Computed values

According to HSE06, Hf15TiO9N15 in R3, No. 146 has a theoretical least direct gap of 2.62 eV and a theoretical band gap with spin-orbit coupling of 2.60 eV.
At the a learned potential, on a structure that the potential relaxed and DFT didn't level, NaPt8 in P-3m1, No. 164 shows a volume by a learned potential, on a structure that it relaxed and DFT didn't of 14.97 Å³ per atom, a formation energy by a learned potential, on a structure that it relaxed and DFT didn't of -0.020 eV per atom and an energy above rivals by a learned potential, on a structure that it relaxed and DFT didn't of 63 meV per atom.